Simulation summary

Crystal, System, Functional, Remark, Shift of the vacuum level from the unmodified surface (against the potential deep in the slab) [eV]
"a rearranged form of bare β-Si3N4(0001), after replacing 2 N by 3 O at 1.3 places per nm²", 1.50 nm² cell, rev-vdW-DF2//r2SCAN+rVV10, "a rebuilt layer, which a real surface needn't reach", 0.08
"rearranged fluorinated (-111)-oriented monoclinic ZrO2 surface with F, after adsorption of 6.0 × 10¹⁴ HF molecules/cm²", 1.33 nm² cell, rev-vdW-DF2//r2SCAN+rVV10, "a rebuilt layer, which a real surface needn't reach", -0.32
"initially unpassivated, dimerized germanium (100) in the buckled p(2×2) structure, after adsorbing 12.5 oxygen atoms per nm²", 1.28 nm² cell, RPBE//r2SCAN+rVV10, "a rebuilt layer, which a real surface needn't reach; r2SCAN+rVV10 missed its lab check on level shifts", 0.16
"initially bare Si0.5Ge0.5(100), with buckled dimers (p(2×2)), after adsorbing 6.5 Br per nm²", 1.23 nm² cell, rev-vdW-DF2//r2SCAN+rVV10, one random arrangement of the alloy; r2SCAN+rVV10 missed its lab check on level shifts, 0.78
"hydroxylated rutile SnO2(110), with 4.7 terminal OH and 4.7 bridging OH per nm², after replacing 7.0 OH per nm² by F", 1.29 nm² cell, RPBE//r2SCAN+rVV10, sensitive to the slab's thickness, 1.72
"OH-terminated amorphous SiO2 (restructured, HF uptake of 1.4 molecules nm⁻²)", 1.45 nm² cell, r2SCAN+rVV10, "a rebuilt layer, which a real surface needn't reach; one patch of a glass that a learned potential made", 0.24
"OH-terminated amorphous Al2O3 (restructured, HF uptake of 3.6 molecules nm⁻²)", 1.11 nm² cell, HSE06//r2SCAN+rVV10, "a rebuilt layer, which a real surface needn't reach; one patch of a glass that a learned potential made", 0.22
"a rearranged form of bare monoclinic HfO2(001), after replacing 11.4 O per nm² by S", 1.05 nm² cell, r2SCAN+rVV10, "a rebuilt layer, which a real surface needn't reach", 0.39